## single Rh adatom at a B-type step on Rh(111) with 50% Cu in the edge row, at every other site
transition-state theory on PBEsol results
remark: the same calculation in r2SCAN+rVV10 missed its lab check on barriers; the adatom is metastable, as it's lower once it enters or rearranges the surface; the added element's arrangement is assumed
interlayer mass-transport rate per path, hopping mechanism, downward, at 25 °C: 8.5e-06 s⁻¹
interlayer mass-transport rate per path, hopping mechanism, downward, at 100 °C: 0.026 s⁻¹
interlayer mass-transport rate per path, hopping mechanism, downward, at 250 °C: 240 s⁻¹
interlayer mass-transport rate per path, hopping mechanism, downward, at 400 °C: 39000 s⁻¹

## V_O with added S near the a-HfO$_{2}$/a-InGaZnO$_{4}$ interface, d$_{int}$ = 0.8 Å (in a-InGaZnO$_{4}$, from interface #1)
HSE06 results
remark: one site in one model; the glass itself may hold the carrier; the passivant doesn't stay bonded at the defect; includes a wider rearrangement of the stack; this method missed its lab check
ε(+4/+2) − E$_{VBM}$, a-InGaZnO$_{4}$: 2.30 eV

## gas-phase dissociation RhCp(C2H4) → RhCp + C2H4
r2SCAN-D4//ωB97X-D3(BJ) results
remark: not checked against measurements
dissociation energy at 0 K: 2.07 eV

## 1T-HfS2 (P-3m1), interstitial Al
HSE06 results
nearest-neighbour Al–S distance, charge state +3: 2.44 Å

## amorphous indium gallium zinc oxide with an atomic ratio of In:Ga:Zn = 2:2:1, In atom (neighbours O at 2.01, 2.10, 2.14, 2.21, 2.39 and 2.51 Å; nearest metal Ga at 2.96 Å; 2.54 Å from the defect) at interstitial H (charge +1; as a hydroxyl; nearest metals Zn at 2.3 Å, In at 2.5 Å, Zn at 2.6 Å, In at 2.6 Å and In at 2.8 Å)
LAK on r2SCAN geometries results
remark: such values missed their lab check, which had only other elements; a learned potential made the glass
¹¹⁵In quadrupolar coupling constant C_Q: 326 MHz
η (EFG): 0.70

## 3C-silicon carbide, Sc dopant on a C site, q = +3, Sc relaxed off-site to a vacancy–interstitial-like geometry, no electron–phonon scattering, defect density 1e20 cm⁻³
HSE06 (partly with r2SCAN force constants) + T-matrix and Boltzmann transport results
remark: the same calculation in r2SCAN missed its lab check on dopants that give free carriers; from a small supercell, whose images affect the defect strongly; rough, as an atom is too loosely held to be harmonic
phonon thermal conductivity at 300 K with the defect's mass mismatch but unchanged force constants: 330 W m-1 K-1

## single Cu atom on freestanding 1T-HfS$_{2}$ monolayer with two S vacancies at nearest sites on opposite faces, where the atom settles on the sheet
r2SCAN+rVV10 results
remark: this method missed its lab check
out-of-plane distance from the centre plane of the sheet: 1.13 Å

## reactant complex (RC) for SiCl$_{3}$(CH$_{2}$CH$_{2}$CH$_{3}$) + Si(NH$_{2}$)(OSiH$_{3}$)$_{3}$ → SiCl$_{2}$(NH$_{2}$)(CH$_{2}$CH$_{2}$CH$_{3}$) + SiCl(OSiH$_{3}$)$_{3}$ in the gas phase, singlet; second reactant: a molecular model of an amino group on oxide; surface modeled: silicon oxynitride
ωB97X-D3(BJ) results
Si–Cl separation for the bond that undergoes scission in the reaction: 2.04 Å
silicon-chlorine bond order from Mayer analysis for the bond that the reaction breaks: 1.16
Si–N separation for the bond that undergoes scission in the reaction: 1.69 Å
silicon-nitrogen bond order from Mayer analysis for the bond that the reaction breaks: 1.32
d(Si–N) for the bond formed by the reaction: 3.79 Å
Si–N Mayer BO (bond made in the reaction): 0.00

## gas-phase dissociation 1,3,5-C6H3F3 → C6H2F3 (SMILES Fc1[c]c(F)cc(F)c1) + H, parent molecule: 1,3,5-trifluorobenzene
PBE0-D3(BJ)//ωB97X-D3(BJ) results
remark: not checked against measurements
dissociation energy at 0 K: 4.93 eV

## homolytic cleavage of the In–S bond in gaseous InS
CCSD(T)//ωB97X-D3(BJ) results
remark: not checked against measurements
dissociation energy at 0 K: 2.99 eV

## CH$_{3}$C(CH)CH$_{3}$ on Ru(10$\bar{1}$1)
rev-vdW-DF2 results
closest C(ads)–Ru(surf) contact: 2.04 Å
closest H(ads)–Ru(surf) contact: 1.89 Å
C–H bond length in the adsorbate: 1.18 Å
max. C-C bond length (adsorbate): 1.51 Å

## amorphous indium gallium zinc oxide with an atomic ratio of In:Ga:Zn = 4:2:3, O atom (bonded to 1 In and 2 Ga; 3.72 Å from the defect) at interstitial H (charge -1; as H on metal; nearest metals In at 1.9 Å, In at 2.1 Å, In at 3.0 Å, Zn at 3.3 Å and Ga at 3.6 Å)
HSE06 on r2SCAN geometries results
remark: such values missed their lab check; a learned potential made the glass; usually not the lowest form at this charge
C_Q(¹⁷O): 5.23 MHz

## Pt(MeCp)Me3 adsorbed on hydroxylated rutile SnO2(110), with 4.7 terminal OH and 4.7 bridging OH per nm², non-dissociative adsorption, θ = 0.78 nm⁻²
RPBE-D3//r2SCAN+rVV10 results
remark: not checked against measurements; the gap nearly closes, so it's sensitive to the cell and method; depends on the slab's thickness
binding energy to the surface (negative if bound): -0.64 eV

## F⁻-induced Zr–O bond scission in the ZrO$_{2}$ model cluster ZrF$_{3}$-OZr(OH)$_{3}$ in water, 3 additional explicit water molecules, 1 M etchant, alternative to the lowest pathway found, incoming group binds to the metal first
ωB97M-V/C-PCM//B3LYP-D4 results
remark: this method missed its lab check; the metal has fewer neighbors than in many solids, so may react far more easily than its film; the metal may hold too few waters; ωB97M-V's barriers on metals are below measured ones; forms with a further bridge, which can be much lower, were left out
Gibbs free energy barrier at 25 °C (largest rise from the reactants or any preceding minimum): 81.3 kJ mol⁻¹

## reaction Si3H8* → SiH3SiH2SiH2* + H* on Si-terminated ZrSi2(021) (axes c < a < b)
r2SCAN+rVV10//rev-vdW-DF2 results
remark: the same calculation in rev-vdW-DF2 missed its lab check
transition-state energy referenced to the vapor-phase reactant: -0.61 eV

## the reactant complex of the gas-phase protolysis MoF6 + (CH3)3CNH2 → Mo((CH3)3CNH)F5 + HF, singlet
PBE0-D3(BJ)//ωB97X-D3(BJ) results
remark: not checked against measurements
ΔH_298 with respect to the isolated reactants: -59.8 kJ mol⁻¹

## bare β-Si$_{3}$N$_{4}$ (0001) surface, surface Si atom (bonded to 3 N, and to O of the adsorbate; 0.3 Å below the adsorbate-free surface's top heavy atom) beside reacted acetic acid (split into C2H3O (on N and Si) and OH (on Si)), coverage = 0.67/nm2
HSE06 ΔSCF on r2SCAN+rVV10 geometries results
remark: its lab check passed, but had no case like this; the surface is metastable, as it has a lower form; other products may be lower
Si 2p3/2 core-electron binding energy (CEBE) from the adsorbate-free substrate's vacuum level on a scale anchored to one measured line: 107.10 eV
silicon 2p3/2 core-electron binding energy shift (ΔCEBE) from the same level in the substrate: 0.29 eV

## Al-doped tetragonal (P42/nmc) HfO$_{2}$ with Al on 6.25% of cation sites and compensating vacancies on 1.56% of O sites, on a (111) polar-phase template at -3% epitaxial strain, in its own energetically favored orientation, one Hf$_{30}$Al$_{2}$O$_{63}$ quasirandom configuration
HSE06 on r2SCAN+rVV10 geometries results
remark: the same calculation in r2SCAN+rVV10 missed its lab check; the tetragonal cell is distorted, and is tetragonal only on average
energy relative to the antipolar Pbca film: -65.3 meV per formula unit

## polar orthorhombic ZrO$_{2}$ (space group 29) with cation-site Sm at 12.5% and compensating O vacancies on 3.12% of the O sublattice, fully relaxed (zero stress), one Zr$_{28}$Sm$_{4}$O$_{62}$ SQS realization, single ferroelectric domain, Voigt axes 1 ∥ long lattice vector and 3 ∥ P counted from fluorite
r2SCAN results
remark: not checked against measurements; a more distorted form of the stress-free polar phase is lower
piezoelectric coefficient e$_{33}$: -0.85 C m⁻²
piezoelectric coefficient e$_{31}$: -0.47 C m⁻²
piezoelectric coefficient e$_{32}$: -1.04 C m⁻²
piezoelectric coefficient e$_{15}$: -0.02 C m⁻²
piezoelectric coefficient e$_{24}$: 0.83 C m⁻²

## C (carbon) (Fd$\bar{3}$m), CTB on (111), image separation of 35 Å
TASK on r2SCAN geometries results
remark: not checked against measurements; a shift away from the gap comes only from the repetition
computed band gap reduction: -0.034 eV
VBM shift relative to the perfect crystal: 0.020 eV
conduction band minimum relative to that of the pristine bulk: 0.054 eV

## gas-phase ion-pair formation e⁻ + Sn(SMe)4 → Sn(SMe)3⁺ + SMe⁻ + e⁻
PBE0-D3(BJ)//ωB97X-D3(BJ) results
remark: not checked against measurements
thermodynamic threshold (T = 0 K): 7.57 eV

## Ti2CN (I41/amd), Co migration by the interstitial mechanism, an ordered alloy
r2SCAN results
remark: not checked against measurements
migration energy along [100]: 0.92 eV
migration barrier in all three dimensions: 1.26 eV
dissolution energy of Co at the rate-limiting saddle point (reference: bulk cobalt): 6.47 eV

## zinc-blende Si$_{0.5}$Ge$_{0.5}$ (F$\bar{4}$3m), complex of a P dopant on a Ge site and a vacancy on the Si sublattice, an ordered alloy, charge -1, spin 1, about C3v symmetry, nucleus: Si with 4 Ge at 2.40 to 2.41 Å, 2.41 Å from the atom with the most spin, mean of 3 alike
DD-PBE0 on HSE06 geometries results
remark: the ground state is unsure; the isotropic part lacks core polarization
²⁹Si isotropic hyperfine coupling constant: -3.76 MHz
anisotropic part b of the silicon-29 hyperfine interaction (where A∥ = a + 2b): -1.06 MHz

## the gas-phase dissociative electron attachment e⁻ + SbF2Cl → SbFCl + F⁻
PBE0-D3(BJ)//ωB97X-D3(BJ) results
remark: not checked against measurements
thermodynamic threshold (T = 0 K): 1.43 eV

## fluorinated bixbyite Y$_{2}$O$_{3}$(111) with 3.1 F/nm², ligand transfer F* + Si(CH3)4 → CH3* + SiF(CH3)3, which hands CH3 to a top Y atom (originally bonded to 3 O and 3 F), surface area of 1.94 nm² per cell
RPBE//r2SCAN+rVV10 results
remark: r2SCAN+rVV10 missed its lab check on barriers
barrier height measured from the adsorbed state: 3.32 eV
energy of the TS referenced to the separated reactants: 3.56 eV
transition-state energy relative to the adsorbed products: 2.15 eV
overall energy barrier, desorption included (largest energy rise from any state to any later state): 3.56 eV

## coincidence interface of Ir(111) with Ti(0001), 16:13 lattice match, 13.9° rotation, strains of 2.7% and 2.7% in Ti
PBEsol results
remark: the same calculation in r2SCAN missed its lab check; an idealized interface; its electronic or magnetic state is unsure; the interface's composition is only metastable
work of adhesion: 5.84 J/m²

## SiO$_{2}$ on fully strained Si$_{0.5}$Ge$_{0.5}$(001) (a$_{∥}$ = a_Si), Si dangling bond (backed by two Si and one Ge, a centre of the Pb family) near the interface, 0.9 Å into the Si0.5Ge0.5 from interface 1, total charge 0, reaction: Si• + H2 → Si-H + H
LC-ωPBE results
remark: one path at one site in one model; the released atom ends up bonded, not free; the reactants have a lower arrangement; the same calculation in HSE06 missed its lab check
forward reaction barrier: 0.99 eV

## clean, distorted cubic TaN(100) surface, surface Ta atom (bonded to 5 N, and to O of the adsorbate; 0.5 Å below the adsorbate-free surface's top heavy atom; one of 2 alike) beside reacted H2O2 (split into 2 × OH (on Ta)), coverage = 0.65/nm2
PBEsol ΔSCF on r2SCAN+rVV10 geometries results
remark: its lab check passed, but had no case like this; the thin slab distorts; the surface is metastable, as it has a lower form; the slab is probably too thin, so it may be 0.4 eV off; other products may be lower
tantalum 4f7/2 core-electron binding energy shift (ΔCEBE) from the same level in the substrate: 0.07 eV

## rutile TiO2, (101) film strained 25% of the way to the lattice of RuO2, space group P21/c, the ideal rutile cell's axes, single domain at 0 K and fixed strain
LDA results
remark: the same calculation in r2SCAN+rVV10 missed its lab check; functionals disagree over twofold along one direction; undoped rutile TiO2 comes out much too soft
smallest eigenvalue of the static dielectric tensor: 172
intermediate principal static dielectric constant: 190
static dielectric constant κ along the highest-permittivity principal axis: 298

## bare Cu(111), C atom (in CH3; bonded to 3 H, and to 3 Cu of the surface; one of 2 alike) of reacted InMe3 (split into CH3In (on Cu) and 2 × CH3 (on Cu)), coverage 1.14 per nm²
r2SCAN+rVV10 results
remark: other products may be lower
C–H bond length: 1.10 Å
shortest C–Cu_surf bond distance: 2.18 Å
max. C-Cu bond length (adsorbate-substrate): 2.24 Å
height relative to the topmost heavy atom of the surface before adsorption: 1.7 Å

## amorphous Al$_{2}$O$_{3}$ with 7.2 OH groups/nm², N atom (bonded to 3 C; one of 2 alike) of intact adsorbed 1,3-dimethylimidazol-2-ylidene, coverage = 0.90/nm2
r2SCAN ΔSCF on r2SCAN+rVV10 geometries results
remark: not checked against measurements; one small patch, and a learned potential made the glass; the surface is metastable, as it has a lower form
core-level N 1s binding-energy shift (relative to N bonded to 3 C in gaseous IMe): 0.91 eV
initial-state part of the N 1s shift (relative to N bonded to 3 C in gaseous IMe): 1.78 eV
final-state (screening) part of the N 1s shift (relative to N bonded to 3 C in gaseous IMe): -0.87 eV

## gas-phase reaction RuCp2 → Ru(cyclo[CCHCHCHCH])Cp + H
CCSD(T)//PBE0-D3(BJ) results
remark: not checked against measurements
enthalpy of reaction at 298 K: 480.1 kJ mol⁻¹